Computed values

We ran DD-PBE0 on HSE06 geometries on the complex formed by F incorporated on the O sublattice and an In-site vacancy in c-In2O3 (charge -1, spin 1/2, on the In site with 6 O at a mean 2.19 Å, about C1 symmetry, nucleus: In with 6 O at 2.13 to 2.26 Å, 4.76 Å from the atom with the most spin) (remark: this charge is never the stable one; the isotropic part lacks core polarization) and found that its Fermi contact hyperfine parameter a of ¹¹⁵In is -25.3 MHz and its anisotropic ¹¹⁵In hyperfine interaction constant b (A∥ = a + 2b) is 1.57 MHz.

When a vacancy of Zn in InGaZnO4 (space group P2/m) (Ga and Zn ordered in rows, charge +1, spin 1/2, about C1 symmetry, nucleus: In with 6 O at 2.15 to 2.25 Å, 3.97 Å from the atom with the most spin) is calculated with DD-PBE0 on HSE06 geometries (remark: the state is in doubt; the isotropic part lacks core polarization), the Fermi contact hyperfine parameter a of ¹¹⁵In is -4.38 MHz and the anisotropic ¹¹⁵In hyperfine interaction constant b (A∥ = a + 2b) is 0.27 MHz.